Simulation summary

1. ordered Cd0.5Hg0.5S (space group P-4m2): Stillinger-Weber (force field) G_VRH 32.34 GPa, Hill Young's modulus EH 83.16 GPa, energy relative to the composition-weighted average of HgS and CdS in their F-43m forms 0.052 meV per atom, Poisson's ratio (Voigt–Reuss–Hill average) 0.286, polycrystalline longitudinal sound velocity 4.148 km s⁻¹, transverse sound velocity vt of the polycrystalline aggregate 2.272 km s⁻¹
2. scandium chloride, Te_Cl defect in a sheet, 1 of 24 replaced: hybrid DFT (HSE06) (remark: doubtful) computed maximum bandgap in the neighbourhood of the Fermi energy 1.954 eV
3. Mg5SSe3Te (space group Imm2), (100) surface, 4.3 Å film: TPSS (remark: doubtful: it includes the strain energy of another functional's geometry) surface formation energy 0.37 J/m2
4. Rh3Te4 (space group C2/m), (001) surface, thickness t = 11.8 Å: DFT (PBEsol) E_vac − EF 4.78 eV
5. barium peroxide (space group Immm), neutral Vac_Ba defect, O-rich chemical potentials, 24 atoms per supercell, biaxial ε∥ = -1.6% in (100): DFT (PBE) (remark: doubtful: it includes the strain energy of another functional's geometry) E_f 0.58 eV
6. Al2Ga2P3As (space group Amm2): PET-MAD-S 1.6+D3(BJ) (machine-learned potential) energy relative to the composition-weighted average of Ga4P3As and Al4P3As in their Amm2 forms 1.578 meV per atom
7. Ta3CN2 (space group Cm), (010) surface, thickness t = 4.4 Å: DFT (r2SCAN) N(E) within ~0.2 eV of EF 0.799 states/eV per atom
8. Ga5AlAs6 (space group R3), C substituting for As (site 4 of 4), 1 in 12: DFT (PBEsol) substitution energy E_sub 2.27 eV
9. TaNbO5 (space group Pm), neutral O vacancy (next to 1 Nb and 2 Ta), 28-atom cell: DFT (PBEsol) mean radial displacement of the defect's first coordination shell (positive outward) -0.007 Å, displacement d_max of the most displaced host atom 0.167 Å
10. InGa3AlP4As (space group Cm): PET-OMat-S+D3(BJ) (machine-learned potential) G_VRH 42.73 GPa, Hill Young's modulus EH 108.0 GPa, highest Γ-point phonon frequency of the simulation cell 438.1 cm^-1, energy relative to the composition-weighted average of Ga4AlP4As and In4AlP4As in their Cm forms 6.360 meV per atom, Poisson's ratio (Voigt–Reuss–Hill average) 0.264, estimated Vickers hardness (empirical correlation) 6.452 GPa
11. ordered Mg0.75Zn0.25O (space group I4/mmm), (100) surface, thickness t = 10.7 Å: HSE06@PBE EA 2.19 eV
12. ordered Hg0.5Zn0.5Te (space group R3m), (11-20) surface, thickness t = 6.7 Å: r²SCAN+D4 (remark: doubtful: it includes the strain energy of another functional's geometry) surface formation energy 0.30 J/m2